Within PBEsol on HSE06 geometries, a carbon substitutional on oxygen complexed with a zirconium substitutional on hafnium (CO–ZrHf) in monoclinic hafnium dioxide (charge -1, spin 1/2, on the O site with 4 Hf at a mean 2.20 Å, about C1 symmetry, nucleus: O with 3 Hf at 2.12 to 2.28 Å and 1 Zr at 2.29 Å, 2.69 Å from the atom with the most spin) (remark: this charge is never the stable one) is found to have an isotropic ¹⁷O hyperfine coupling a of -14.7 MHz, an axial ¹⁷O hyperfine coupling b (A∥ = a + 2b) of -5.86 MHz, a quadrupole coupling eQVzz/h of ¹⁷O of -0.84 MHz and a net spin on the atom (in its Voronoi cell) of 0.040 electrons.